Computed values

formula; system; method; remark; segregation energy from the same sort of site in bulk CuAl2 (negative if bound) at the most stable site [eV]
Mo substituting for Cu at the (101)[010] symmetric tilt grain boundary in θ-CuAl2; 1.08 solutes per nm² of boundary; r2SCAN; "not checked against measurements; a lower structure of the clean boundary exists; the functionals disagree on the sign"; -0.26